Computed values

Calculations on the reaction Hf(NO3)4 → Hf(NO3)3* + NO3* at a full inhibitor layer of aniline (bound by aniline + OH* → C6H6N* + H2O; 4.2 per nm²), less one molecule per cell, on amorphous HfO2 with 6.7×10¹⁴ OH/cm² (1.19 nm² periodic slab model) with optB88-vdW//r²SCAN+rVV10 (remark: not checked against measurements; from a constrained structure, not a true saddle; one patch of a glass that a learned potential made) yield a transition-state energy (relative to the separated reactants) of -0.40 eV, an activation barrier (from the adsorbed state) of 0.59 eV and a shift of the transition-state energy by the inhibitor (inhibited less uninhibited surface, each at its best site) of 1.70 eV.